Within HSE06 hybrid DFT, CrCo4Ga3 (space group P4/mmm) (at 4 GPa) is found to have an electronic density of states near the Fermi level (within about 0.2 eV) of 0.320 states/eV per atom, a spin polarisation in the vicinity of the Fermi level of -4.83 % and a largest on-site spin moment of 1.928 μB. Within HSE06 hybrid DFT, CoPd2PtS6 (space group R-3) is found to have an electronic density of states near the Fermi level (within about 0.2 eV) of 0.336 states/eV per atom. TiHf2TaSi4 (space group Pmmm) was studied in r2SCAN+rVV10, where its electronic density of states near the Fermi level (within about 0.2 eV) equals 0.487 states/eV per atom. Within OFR2, 2H-TaSe2 (space group P6_3/mmc) (-3% uniaxial strain along [11-20], other dimensions held) is found to have an electronic density of states near the Fermi level (within about 0.2 eV) of 0.800 states/eV per atom. Within DFT (PBEsol), UCoP2 (space group P4/nmm) (+3% uniaxial strain along [001], other dimensions held) is found to have an electronic density of states near the Fermi level (within about 0.2 eV) of 1.588 states/eV per atom, a spin polarisation in the vicinity of the Fermi level of 59.24 %, a largest on-site spin moment of 1.499 μB, an elastic strain energy of 6.058 meV/atom and an axial stress under uniaxial loading (tensile positive) of 4.830 GPa. V3Se4Te2 (space group P-6m2) was studied in PBEsol+SOC, where its electronic density of states near the Fermi level (within about 0.2 eV) equals 0.597 states/eV per atom, its largest on-site spin moment equals 0.874 μB and its largest single-atom μ_orb (magnitude) equals 0.022 μB. Cu2HgPbSe2Te2 (space group C2) (-3% uniaxial strain along [001]) was studied in DFT (PBEsol), where its electronic density of states near the Fermi level (within about 0.2 eV) equals 0.275 states/eV per atom, its elastic strain energy equals 2.112 meV/atom and its axial stress under uniaxial loading (tensile positive) equals -0.775 GPa. Within DFT (PBEsol), Sc2InSe (space group R-3m) (-3% uniaxial strain along [11-20]) is found to have an electronic density of states near the Fermi level (within about 0.2 eV) of 0.535 states/eV per atom, a mean Fermi velocity ⟨v_F⟩ of 3.979 10⁵ m/s, an elastic strain energy of 4.740 meV/atom and an axial stress under uniaxial loading (tensile positive) of -2.413 GPa. SbSe2 (space group P-3m1) was studied in PBEsol+D3(BJ), where its electronic density of states near the Fermi level (within about 0.2 eV) equals 0.574 states/eV per atom and its mean Fermi velocity ⟨v_F⟩ equals 4.527 10⁵ m/s. Within DFT-LDA, α-Sr2VO4 (space group I4/mmm) is found to have an electronic density of states near the Fermi level (within about 0.2 eV) of 0.326 states/eV per atom, a spin polarisation in the vicinity of the Fermi level of 81.05 % and a largest on-site spin moment of 0.697 μB. IrCu5 (space group R32) was studied in r2SCAN+rVV10, where its electronic density of states near the Fermi level (within about 0.2 eV) equals 0.441 states/eV per atom. Within N12, Cu2HgTiSeTe3 (space group Cm) is found to have an electronic density of states near the Fermi level (within about 0.2 eV) of 0.095 states/eV per atom. Within DFT-LDA, Lu2PN2 (space group I4/mmm) is found to have an electronic density of states near the Fermi level (within about 0.2 eV) of 0.388 states/eV per atom. Sn3GeO (space group Cmcm) was studied in r2SCAN meta-GGA, where its electronic density of states near the Fermi level (within about 0.2 eV) equals 0.324 states/eV per atom. Within TM, V5Ir (space group Cmmm) (+1.5% biaxial strain in the (100) plane) is found to have an electronic density of states near the Fermi level (within about 0.2 eV) of 0.841 states/eV per atom. Ni2CuSn (space group P4/mmm) was studied in r2SCAN meta-GGA, where its electronic density of states near the Fermi level (within about 0.2 eV) equals 0.514 states/eV per atom, its mean Fermi velocity ⟨v_F⟩ equals 4.935 10⁵ m/s and its relative energy vs. the Fm-3m polymorph equals 26.47 meV/atom. NbPd2 (space group Immm) (at 6 GPa) was studied in DFT (PBEsol), where its electronic density of states near the Fermi level (within about 0.2 eV) equals 0.592 states/eV per atom and its mean Fermi velocity ⟨v_F⟩ equals 5.761 10⁵ m/s. BaCu3Si (space group P4/nmm) was studied in DFT-LDA, where its electronic density of states near the Fermi level (within about 0.2 eV) equals 0.520 states/eV per atom. Within optPBE-vdW, Pd7Ge (space group Fm-3m) (-1.2% biaxial strain in the (001) plane) is found to have an electronic density of states near the Fermi level (within about 0.2 eV) of 1.345 states/eV per atom, an elastic strain energy of 1.586 meV/atom and an average in-plane stress (σ_xx + σ_yy)/2 (tensile > 0) of -1.440 GPa. CrMn2Pd (space group Fm-3m) (on the lattice of CrMn2Ni) was studied in r2SCAN meta-GGA (remark: doubtful), where its electronic density of states near the Fermi level (within about 0.2 eV) equals 0.688 states/eV per atom, its mean Fermi velocity ⟨v_F⟩ equals 4.259 10⁵ m/s, its spin polarisation in the vicinity of the Fermi level equals -8.98 %, its single-crystal elastic constant C11 equals 180.4 GPa, its single-crystal elastic constant C12 equals 200.7 GPa and its single-crystal elastic constant C44 equals 120.0 GPa. Within HSE06 hybrid DFT, Sc4TiSe3 (space group Cmmm) (remark: not the ground state) is found to have an electronic density of states near the Fermi level (within about 0.2 eV) of 0.436 states/eV per atom, a spin polarisation in the vicinity of the Fermi level of -10.29 % and a largest on-site spin moment of 1.933 μB. Within r2SCAN meta-GGA, HfZr2Rh3 (space group Immm) (-1% biaxial strain in the (001) plane) is found to have an electronic density of states near the Fermi level (within about 0.2 eV) of 0.382 states/eV per atom, an elastic strain energy of 3.449 meV/atom and an average in-plane stress (σ_xx + σ_yy)/2 (tensile > 0) of -3.074 GPa. AuAgIn2 (space group P3m1) (at 3 GPa) was studied in TPSS, where its electronic density of states near the Fermi level (within about 0.2 eV) equals 0.335 states/eV per atom. Within DFT-LDA, Au4NiCd (space group P4/mmm) is found to have an electronic density of states near the Fermi level (within about 0.2 eV) of 0.396 states/eV per atom. ZrNb2Mn (space group P4/mmm) (+1.5% uniaxial strain along [110]) was studied in vdW-DF2, where its electronic density of states near the Fermi level (within about 0.2 eV) equals 1.041 states/eV per atom, its mean Fermi velocity ⟨v_F⟩ equals 3.408 10⁵ m/s, its elastic strain energy equals 0.525 meV/atom and its axial stress under uniaxial loading (tensile positive) equals 0.720 GPa. Within PBEsol+SOC, Pd2AgGe (space group P4/mmm) (on the lattice of Pd2AgSn) is found to have an electronic density of states near the Fermi level (within about 0.2 eV) of 0.689 states/eV per atom and a mean Fermi velocity ⟨v_F⟩ of 4.166 10⁵ m/s. Within SCAN, HfPd2In (space group P4/mmm) is found to have an electronic density of states near the Fermi level (within about 0.2 eV) of 0.532 states/eV per atom. Within DFT (PBEsol), WAs (space group Pnma) (+2% biaxial strain in the (001) plane) is found to have an electronic density of states near the Fermi level (within about 0.2 eV) of 0.456 states/eV per atom, an elastic strain energy of 9.366 meV/atom and an average in-plane stress (σ_xx + σ_yy)/2 (tensile > 0) of 4.521 GPa. Within BEEF-vdW, Ti2Co3Zn (space group R-3m) is found to have an electronic density of states near the Fermi level (within about 0.2 eV) of 1.388 states/eV per atom, an arithmetic mean of the Voigt and Reuss shear moduli of 79.54 GPa, a VRH Young's modulus of 206.9 GPa, a single-crystal elastic constant C11 of 294.9 GPa, a single-crystal elastic constant C12 of 102.1 GPa and a single-crystal elastic constant C13 of 118.3 GPa. IrAg2CuAl4 (space group P3m1) (+1% biaxial strain in the (0001) plane) was studied in DFT (PBEsol), where its electronic density of states near the Fermi level (within about 0.2 eV) equals 0.233 states/eV per atom, its elastic strain energy equals 2.191 meV/atom and its average in-plane stress (σ_xx + σ_yy)/2 (tensile > 0) equals 2.528 GPa. CuAl2-type Cr2B (at 4.5 GPa) was studied in LDA (VWN), where its electronic density of states near the Fermi level (within about 0.2 eV) equals 0.882 states/eV per atom. Within vdW-DF3-opt2, SrTiH4 (space group R-3m) is found to have an electronic density of states near the Fermi level (within about 0.2 eV) of 0.363 states/eV per atom.